Computed values

LAK on r2SCAN geometries predicts that bulk GaN (P63mc) in which tin occupies 2.78% of the nitrogen positions (impurity density 1.2×10²¹ cm⁻³) (periodic charge-neutral doping, pristine r2SCAN lattice constants, SOC not included) (remark: not checked against measurements) has a magnetic moment per dopant atom of 1 μ_B, a magnetic moment of the tin atom of 0.34 μ_B and a magnetic moment on the neighbours of Sn of 0.15 μ_B.
HSE06 on r2SCAN geometries predicts that bulk AlN (P63mc) in which germanium occupies 6.25% of the aluminum positions (impurity density 3.0×10²¹ cm⁻³) (periodic charge-neutral doping, pristine r2SCAN lattice constants, SOC not included) (remark: not checked against measurements; its carriers are neither clearly free nor bound) has a magnetic moment per dopant atom of 0.78 μ_B, a magnetic moment of the germanium atom of 0.20 μ_B and a magnetic moment on the neighbours of Ge of 0.34 μ_B.
TASK on r2SCAN+rVV10 geometries predicts that HfS2 (P-3m1) with Nb replacing 2.08% of the Hf atoms, i.e. 3.1×10²⁰ Nb atoms per cm³ (bulk layered crystal, periodic array of neutral dopants, at the undoped r2SCAN+rVV10 lattice, site symmetry 2/m, no spin-orbit coupling) (remark: not checked against measurements; another form is close in energy, and other methods may prefer it) has a magnetic moment per dopant atom of 1 μ_B, a magnetic moment of the niobium atom of 0.71 μ_B and a magnetic moment on the neighbours of Nb of -0.04 μ_B.
r²SCAN predicts that InGaZnO4 (R3m) with Pb on 11.1% of the Ga sites (1.4×10²¹ cm⁻³) (crystal with Ga and Zn in separate layers, periodic array of neutral dopants, at the undoped r2SCAN lattice, site symmetry m) (remark: not checked against measurements) has a magnetic moment per dopant atom of 0.93 μ_B.
r²SCAN gives InGaZnO4 (R3m) with Nb on 6.25% of the In sites (7.7×10²⁰ cm⁻³) (crystal with Ga and Zn in separate layers, periodic array of neutral dopants, at the undoped r2SCAN lattice, site symmetry 3m, no spin-orbit coupling) (remark: not checked against measurements; another form is close in energy, and other methods may prefer it; its carriers are neither clearly free nor bound) a magnetic moment per dopant atom of 0.93 μ_B, a magnetic moment of the niobium atom of 0.75 μ_B and a magnetic moment on the neighbours of Nb of -0.01 μ_B.
LAK on r2SCAN geometries predicts that rhombohedral InGaZnO4 (R3m) with Re substituting for 11.1% of the Ga (1.4×10²¹ dopants per cm³) (crystalline, Ga and Zn in distinct layers, ordered neutral dopants, lattice constants fixed at pristine r2SCAN values, dopant site symmetry m, SOC neglected) (remark: not checked against measurements; another form is close in energy, and other methods may prefer it) has a magnetic moment per dopant atom of 4 μ_B, a magnetic moment of the rhenium atom of 2.98 μ_B and a magnetic moment on the neighbours of Re of 0.39 μ_B.
TASK on r2SCAN geometries predicts that heavily doped GaAs (F-43m) with 3.12% substitution of Ga by Mn ([Mn] = 6.9×10²⁰ cm⁻³) (periodically repeated neutral impurity with -43m point symmetry, at the pure host's r2SCAN lattice constants, SOC not included) (remark: not checked against measurements) has a magnetic moment per dopant atom of 4.05 μ_B, a magnetic moment of the manganese atom of 4.27 μ_B and a magnetic moment on the neighbours of Mn of -0.26 μ_B.
TASK on r2SCAN geometries gives heavily doped ZnSe (F-43m) with 3.12% substitution of Se by Sb ([Sb] = 6.9×10²⁰ cm⁻³) (periodically repeated neutral impurity with -43m point symmetry, at the pure host's r2SCAN lattice constants, SOC not included) (remark: not checked against measurements; another form is close in energy, and other methods may prefer it; its carriers are neither clearly free nor bound) a magnetic moment per dopant atom of 1 μ_B, a magnetic moment of the antimony atom of 0.32 μ_B and a magnetic moment on the neighbours of Sb of 0.10 μ_B.
TASK on r2SCAN geometries gives MgZnO2 (Pmc2₁) with 12.5% W substitution for Zn (2.6×10²¹ cm⁻³) (chemically ordered alloy, supercell of neutral dopants, lattice constants from undoped r2SCAN, m dopant site, SOC not included) (remark: not checked against measurements; the host is distorted throughout the cell; another form is close in energy, and other methods may prefer it) a magnetic moment per dopant atom of 2 μ_B, a magnetic moment of the tungsten atom of 1.60 μ_B and a magnetic moment on the neighbours of W of 0.03 μ_B.
r²SCAN predicts that Cd-substituted 4H-SiC (P63mc, 6.25% of Si atoms replaced, dopant density 3.0×10²¹ cm⁻³) (neutral dopant in a periodic supercell, hexagonal site with 4 C neighbors, undoped r2SCAN lattice parameters, 3m site symmetry, without SOC) (remark: not checked against measurements; another form is close in energy, and other methods may prefer it) has a magnetic moment per dopant atom of 0.32 μ_B, a magnetic moment of the cadmium atom of 0.04 μ_B and a magnetic moment on the neighbours of Cd of 0.16 μ_B.
LAK on r2SCAN geometries gives vanadium-doped R3m InGaZnO4 with a dopant concentration of 1.4×10²¹ cm⁻³ (11.1% of the zinc sites) (host crystal with unmixed Ga and Zn layers at its undoped r2SCAN lattice constants, regularly spaced neutral dopants, without spin-orbit effects) (remark: not checked against measurements) a magnetic moment per dopant atom of 2.01 μ_B, a magnetic moment of the vanadium atom of 1.85 μ_B and a magnetic moment on the neighbours of V of -0.01 μ_B.
TASK on r2SCAN+rVV10 geometries gives 2H-WSe2 (P63/mmc) with F on 6.25% of the Se sites (2.0×10²¹ cm⁻³) (bulk layered crystal, periodic array of neutral dopants, at the undoped r2SCAN+rVV10 lattice, site symmetry m, no spin-orbit coupling) (remark: not checked against measurements; another form is close in energy, and other methods may prefer it) a magnetic moment per dopant atom of 1 μ_B, a magnetic moment of the fluorine atom of 0.04 μ_B and a magnetic moment on the neighbours of F of 0.95 μ_B.